Computed values

r²SCAN+U gives the magnesium cobalt oxide Mg₅CoO₆ in C2/m, no. 12 a mean Bader basin volume (Mg) of 4.5 Å³, a mean Bader basin volume (Co) of 8.9 Å³ and a mean Bader basin volume (O) of 13.5 Å³.
r²SCAN with spin–orbit coupling predicts that CrTiGeO6 in P42nm has an orbital moments (spins along c, Cr) of -0.029 μB and an orbital moments (spins along a, Cr) of -0.030 μB.